{"formula": "Ir₂MoRh", "sg": "Cmcm, orthorhombic", "case": "Mn_Rh center, sublattice concentration 1/8", "xc": "MACE-MPA-0 (machine-learned potential)", "substitution energy [eV]": 0.1}